Calculated properties

pyrochlore La2O7Ti2 by r2SCAN → density 5.69 g/cm³, energy above competing phases 62 meV/atom, cohesive energy 6.95 eV/atom [measured: La2O7Ti2 (P21): density = 5.6 g/cm³]
Al3Ga5O14Ti in P1, triclinic by PBEsol → shear modulus 107 GPa, Young's modulus 275 GPa